First-principles data

Crystal, System, Theory, Remark, Calculated ΔE_g from dopant-induced strain only [eV]
"heavily indium-doped germanium (Fd-3m, 3.12% of sites substituted, 1.4×10²¹ cm⁻³)", "periodic neutral impurities, r2SCAN lattice of the undoped host", DFT-r2SCAN, not checked against measurements, -0.050
heavily doped Si (Fd-3m) with Te substituting for 0.781% of the host atoms (3.9×10²⁰ cm⁻³), "periodic neutral impurities, r2SCAN lattice of the undoped host", DFT-r2SCAN, not checked against measurements, 0.007